Within HSE06, KLiMoO₄·H₂O (No. 61) is found to have a computed band gap of 6.08 eV.
Within r2SCAN+U+rVV10, (NH₄)₃Fe(PO₃F)₂F₂ (No. 11) is found to have a computed band gap of 3.03 eV.
LaPd₂Au₁₀ (No. 69) was studied in r2SCAN, where its computed band gap equals 0.00 eV.
Cs₂TlCrBr₆ (No. 225) was studied in r2SCAN+U+rVV10, where its computed band gap equals 1.94 eV.
Within r2SCAN, Ti5Zn2 (C2/m) is found to have a computed band gap of 0.00 eV.
Within HSE06, SrGe(AsO₄)₂ (No. 12) is found to have a computed band gap of 4.96 eV.
Within r2SCAN+rVV10, LiPb₂BiSe₄ (No. 10) is found to have a computed band gap of 0.25 eV.
Ba₃CaZn₃ (No. 63) was studied in r2SCAN, where its computed band gap equals 0.00 eV.
K2CaPbBr6 (P21/c) was studied in r2SCAN+rVV10, where its computed band gap equals 4.27 eV.
LaPmO₂Br₂ (No. 99) was studied in HSE06 (remark: 4f levels left out), where its computed band gap equals 5.35 eV.
Within HSE06, Cr4V2O9 (P-3c1) is found to have a computed band gap of 2.90 eV.
Within HSE06, Tl3La3US8 (R-3m) is found to have a computed band gap of 2.42 eV.
Within HSE06, Pt₃Sb₂ (No. 72) is found to have a computed band gap of 0.00 eV.
PdCrF₆ (No. 2) was studied in HSE06, where its computed band gap equals 2.30 eV.
Within HSE06, Al₆Ge₅ (No. 167) is found to have a computed band gap of 0.83 eV.
BaLa₂F₈ (No. 12) was studied in HSE06, where its computed band gap equals 9.10 eV.